According to r²SCAN+rVV10, 4H-SiC(0001), with one H on each top Si atom, after adsorbing 8.1 H per nm² (0.98 nm² surface cell) (remark: a rebuilt layer, which a real surface needn't reach; on the hexagonally stacked one of this polytype's two terraces) has a Bader charge before modification (mean), lifted surface C bonded to 2 added H of -2.89 e and a mean q_Bader(C) after modification, lifted surface C bonded to 2 added H atoms of -0.77 e.

According to r²SCAN+rVV10, Pt_6 on hydroxylated α-Al2O3(0001) (15.3 bridging OH nm⁻²) (energetically preferred 3D or upright adsorption geometry) has a min. d(Pt–Pt), intracluster of 2.41 Å, a nearest-neighbor distance to a surface O atom of 2.16 Å, a Bader charge transfer from the cluster to the support (positive when the cluster loses electrons) of -0.25 e, a Σm_Hirshfeld over the cluster atoms (spin only) of 2.1 μ_B and a cluster/support interaction energy with the isolated cluster kept at its adsorbed geometry (positive for attraction) of 4.20 eV.

According to r²SCAN+rVV10, a substrate-free HfO2 film with a thickness of 6 cation layers, cut parallel to the (110) plane of the polar Pca21 crystal (bare slab, polar direction along c) (remark: not checked against measurements) has an average metal–oxygen bond distance for surface O bonded to 2 cations of 2.00 Å, an average Bader charge on surface O atoms bonded to 2 cations of -1.26 e, an average metal–oxygen bond distance for surface O bonded to 3 cations of 2.10 Å and an average Bader charge on surface O atoms bonded to 3 cations of -1.31 e.

At the r²SCAN on r²SCAN+rVV10 geometries level, a Cl atom (in Cl3Ti; bonded to Ti; one of 2 alike) of the adsorbed product of the step O-H* + TiCl4 → O-TiCl3* + HCl on amorphous InGaZnO4 with a surface OH density of 6.9 nm⁻² (surface concentration Γ = 0.86 nm⁻²) (remark: one small patch, and a learned potential made the glass; the surface is metastable, as it has a lower form; the product may have lower forms) shows a Bader effective charge of chlorine in the ground state of -0.56 e, a final-state partial charge on Cl from Bader analysis, including the charge of the core hole of 0.10 e, a Bader electrons gained by the adsorbate upon core-hole creation (overestimates the charge transfer) of 0.27 and a spread of the Cl 2p3/2 initial-state shifts across like atoms (highest minus lowest) of 0.31 eV.